DFT results

We ran PET-OMAD-S (machine-learned potential) on CdSc2Se4 (space group I-4) and found that its bulk modulus is 22 GPa.